We ran revTPSS on RhCo (R-3m) and found that its density of states within about 0.4 eV of the Fermi energy is 1.329 states/eV per atom and its maximum spin magnetic moment on a single atom is 1.740 μ_B.
We ran PBEsol+D3 on MgZnO2 (P3m1) ((0001) in-plane biaxial strain of +2%) (remark: doubtful: it relaxed to a cell whose proportions differ from the given one's by over 8%) and found that its E_strain is -7.703 meV per atom and its average of the two in-plane principal stresses (tension taken as positive) is -12.57 GPa.
When Sr2TiRuO6 (P4/mmm) (pressurized to 4.5 GPa) is calculated with AM05, the density of states within about 0.2 eV of the Fermi energy is 0.376 states/eV per atom, the DOS spin polarization near EF is 6.85 % and the maximum spin magnetic moment on a single atom is 0.130 μ_B.
We ran PET-OMat-S (machine-learned potential) on TaBGe2 (R3m) and found that its V/N is 16 Å^3/atom.
When Zr2NTe (P4/mmm) is calculated with DFT (PBEsol), the calculated bandgap energy is 0.0 eV.
We ran DFT-LDA on Nd2CuO4 (I4/mmm) and found that its magnetic moment per atom is 0.8 μB per atom.
When SnSiO4 (C2) (-1.5% uniaxial strain along [010]) is calculated with vdW-DF-C09, the calculated bandgap energy is 2.9 eV.
When TaWTiN3 (P-6) is calculated with r2SCAN meta-GGA, the calculated bandgap energy is 0.0 eV.